DFT results

polar orthorhombic (Pca21) Hf0.5Zr0.5O2 with Y on 6.25% of the cation sites and compensating vacancies on 1.56% of the O sites, (001) thin film, in-plane biaxial strain -1%, one Hf15Zr15Y2O63 quasirandom supercell, homogeneous ferroelectric switching along the polar/spacer layer-exchange path by HSE06 on r2SCAN+rVV10 geometries → calculated VBM–CBM gap (at the transition state) 5.2 eV
polar orthorhombic (Pca21) Hf0.5Zr0.5O2, (101) film at 0% biaxial strain, one quasi-random Hf16Zr16O64 cell by r2SCAN (remark: not checked against measurements) → calculated VBM–CBM gap 4.6 eV